| Compound | Symmetry | Case | Method | Remark | Result |
|---|---|---|---|---|---|
| PtMgSrGe2 | I-4m2 | - | HSE12 | - | lowest ω_opt(Γ) (< 0 if imaginary) 76.97 cm⁻¹ |
| Y2C3N6 | C2/m | -1.5% isotropic strain within the (001) plane | HSE06 | - | lowest ω_opt(Γ) (< 0 if imaginary) 113.7 cm⁻¹ |
| CdHgSTe | R3m | - | r²SCAN | - | lowest ω_opt(Γ) (< 0 if imaginary) 21.11 cm⁻¹ |
| InGa2AlAs4 | I-42m | - | HSE06 | - | lowest ω_opt(Γ) (< 0 if imaginary) 74.02 cm⁻¹ |
| Ta4NbMoC3 | P3m1 | - | MACE-MPA-0 (machine-learned potential) | - | lowest ω_opt(Γ) (< 0 if imaginary) 47.20 cm⁻¹ |
| cubic hafnium(IV) nitride | I-43d | uniaxial strain ∥ [110]: +3%, transverse dimensions constant | PET-MAD-S 1.6 (machine-learned potential) | - | lowest ω_opt(Γ) (< 0 if imaginary) 67.95 cm⁻¹ |
| MoNi2 | P6/mmm | - | EAM (force field) | - | lowest ω_opt(Γ) (< 0 if imaginary) -28.14 cm⁻¹ |
| MgBe2SeS2 | Cc | +1.2% uniaxial strain along [001] | SG4 | - | lowest ω_opt(Γ) (< 0 if imaginary) 85.24 cm⁻¹ |
| AlGa3S4F4 | P3m1 | - | rVV10 | - | lowest ω_opt(Γ) (< 0 if imaginary) 69.65 cm⁻¹ |
| orthorhombic silicon diselenide | Ibam | under an applied pressure of 0.5 GPa | rev-vdW-DF2 | - | lowest ω_opt(Γ) (< 0 if imaginary) 60.28 cm⁻¹; isotropic average of the lattice thermal conductivity tensor at room temperature 4.994 W/mK; directionally averaged lattice thermal conductivity at room temperature without isotope scattering 5.222 W/mK |
| Cu3AuPd2 | P4/mmm | - | EAM (force field) | - | lowest ω_opt(Γ) (< 0 if imaginary) 81.78 cm⁻¹ |
| In4S2Te3Se | P1 | -1% biaxial strain in the (010) plane | HSE06 | - | lowest ω_opt(Γ) (< 0 if imaginary) 35.12 cm⁻¹ |
| CoB2O4 | C2/c | - | PET-OMat-S (machine-learned potential) | not the ground state | lowest ω_opt(Γ) (< 0 if imaginary) 154.7 cm⁻¹ |
| In2Ga2AsP3 | R3m | at 0.5 GPa | SevenNet-0 (machine-learned potential) | - | lowest ω_opt(Γ) (< 0 if imaginary) 20.60 cm⁻¹ |
| AgCo3Ca2 | R-3m | - | r²SCAN | - | lowest ω_opt(Γ) (< 0 if imaginary) 116.0 cm⁻¹ |
| In2SnS | I-42d | +2.25% uniaxial strain along [110] | r²SCAN | - | lowest ω_opt(Γ) (< 0 if imaginary) 43.06 cm⁻¹ |